compound	symmetry	functional	result
Ti5InGa2	I4/mcm	r2SCAN	electrons per atom (filled shells, Ti 3d) 2.9; band centre from the Fermi level (filled shells, Ti 3d) -1.24 eV; electrons per atom (filled shells, In 5s) 1.2; band centre from the Fermi level (filled shells, In 5s) -6.21 eV; electrons per atom (filled shells, In 5p) 2.7; band centre from the Fermi level (filled shells, In 5p) -2.21 eV
LuWO4	P2/c	r²SCAN+U	gap slope with pressure -2.0 meV/GPa; calculated gap slope with log volume 0.35 eV; calculated least direct gap slope with log volume 0.45 eV; log moment slope with log volume 0.12; hydrostatic bulk modulus 174 GPa